First-principles data

ωB97M-V/SMD//B3LYP-D4 gives the scission of the Si-N bond of Si(OH)₃-NH₂ (a Si3N4 model cluster) by HF₂⁻ in aqueous solution (no added explicit water, 1 mol L⁻¹ etchant, associative reaction path) (remark: this method missed its lab check; the change with temperature is unreliable; with so few waters the barrier may be far off; ωB97M-V's Si-N barriers are far below those from measured etch rates) a Gibbs energy barrier at 80 °C (largest rise from the reactants or any minimum reached first) of 52.8 kJ/mol and a log10 of the Eyring rate per bond in s⁻¹ (80 °C, 1 mol/L of etchant) of 5.1. ωB97M-V/SMD//B3LYP-D4 predicts that the aqueous cleavage of the Si-N bond of Si(NH2)2(OH)-NHSiH3 (a cluster model of silicon nitride) by acid hydrolysis with H3O⁺ (6 further explicit waters, etchant at 1 mol/L, associative path) (remark: this method missed its lab check; the change with temperature is unreliable; probably overstates the barrier, as another protonated group would leave first; ωB97M-V's Si-N barriers are far below those from measured etch rates) has a Gibbs energy barrier at 80 °C (largest rise from the reactants or any minimum reached first) of 71.0 kJ/mol, a log10 of the Eyring rate per bond in s⁻¹ (80 °C, 1 mol/L of etchant) of 2.4, a Gibbs energy barrier at 160 °C (largest rise from the reactants or any minimum reached first) of 73.0 kJ/mol and a log10 of the Eyring rate per bond in s⁻¹ (160 °C, 1 mol/L of etchant) of 4.2. ωB97M-V/SMD//B3LYP-D4 gives the aqueous cleavage of the Si-O bond of Si(OH)3-OSO2OH (a cluster model of SiO2 in sulfuric acid) by H2PO4⁻ (3 additional explicit water molecules, 1 M etchant, associative mechanism) (remark: this method missed its lab check; the change with temperature is unreliable) a Gibbs energy barrier at 80 °C (largest rise from the reactants or any minimum reached first) of 29.3 kJ/mol, a log10 of the Eyring rate per bond in s⁻¹ (80 °C, 1 mol/L of etchant) of 8.5, a Gibbs energy barrier at 160 °C (largest rise from the reactants or any minimum reached first) of 32.5 kJ/mol and a log10 of the Eyring rate per bond in s⁻¹ (160 °C, 1 mol/L of etchant) of 9.0. ωB97M-V/SMD//B3LYP-D4 predicts that the aqueous cleavage of the Si-Si bond of SiH-Si at a corner of a ten-atom cage cut from silicon and capped with H, as on a (111) face (a cluster model of silicon) by OH⁻ with N(CH3)4⁺ (3 further explicit waters, etchant at 1 mol/L, its parts already together, associative path) (remark: this method missed its lab check; the change with temperature is unreliable) has a Gibbs energy barrier at 80 °C (largest rise from the reactants or any minimum reached first) of 61.1 kJ/mol and a log10 of the Eyring rate per bond in s⁻¹ (80 °C, 1 mol/L of preassociated etchant) of 3.8. ωB97M-V/SMD//B3LYP-D4 gives the oxidation of the Ge-Ge bond in the Ge(GeH₃)₂(OH)-GeH₃ cluster (a model for germanium) by H₂O₂ in the presence of HF in aqueous medium (+3 explicit H2O, [preassociated etchant] = 1 M, stepwise oxidation) (remark: this method missed its lab check; the change with temperature is unreliable; ωB97M-V's barriers for Ge and SiGe are far above those from measured etch rates) a Gibbs energy barrier at 80 °C (largest rise from the reactants or any minimum reached first) of 145.8 kJ/mol and a log10 of the Eyring rate per bond in s⁻¹ (80 °C, 1 mol/L of preassociated etchant) of -8.7. ωB97M-V/SMD//B3LYP-D4 predicts that aqueous Si–O hydrolysis (cluster: Si(OSiH₃)(OH)F-OSiH₃, model for: SiO₂, reagent: H2O, assisting species: NH₃) (3 additional explicit water molecules, 1 M etchant, associative mechanism) (remark: this method missed its lab check; the change with temperature is unreliable) has a Gibbs energy barrier at 80 °C (largest rise from the reactants or any minimum reached first) of 60.3 kJ/mol and a log10 of the Eyring rate per bond in s⁻¹ (80 °C, 1 mol/L of etchant) of 3.9. ωB97M-V/SMD//B3LYP-D4 gives HF attack on a Sc(OH)F(H₂O)-OSc(OH)₂(H₂O) cluster representing Sc₂O₃ with Sc–O bond rupture in aqueous medium (3 extra explicit H2O, [etchant] = 1 M, incoming ligand coordinates to the metal first) (remark: this method missed its lab check; the change with temperature is unreliable; the metal has fewer neighbors than in many solids, so may react far more easily than its film; the metal may hold too few waters; ωB97M-V's barriers on metals are below measured ones; forms with a further bridge, which can be much lower, were left out) a Gibbs energy barrier at 80 °C (largest rise from the reactants or any minimum reached first) of 52.3 kJ/mol and a log10 of the Eyring rate per bond in s⁻¹ (80 °C, 1 mol/L of etchant) of 5.1. ωB97M-V/SMD//B3LYP-D4 gives the aqueous cleavage of the In-O bond of In(OH)2(H2O)-OIn(OH)2(H2O) (a cluster model of In2O3) by H2O2 (keeping its O-O bond) (3 further explicit waters, etchant at 1 mol/L, a path on which the metal first binds the new group) (remark: this method missed its lab check; the change with temperature is unreliable; the metal has fewer neighbors than in many solids, so may react far more easily than its film; the metal may hold too few waters; ωB97M-V's barriers on metals are below measured ones; forms with a further bridge, which can be much lower, were left out) a Gibbs energy barrier at 80 °C (largest rise from the reactants or any minimum reached first) of 39.6 kJ/mol and a log10 of the Eyring rate per bond in s⁻¹ (80 °C, 1 mol/L of etchant) of 7.0.